Simulation summary

Q: What does r2SCAN+rVV10 give for the (111) surface plane of CuPd3O4 (#58)?
A: The surface energy is 1.5 J/m2.

Q: What does r2SCAN+rVV10 give for the (201) surface plane of ordered In0.25Ga0.75Se (#62)?
A: The surface energy is 0.5 J/m2.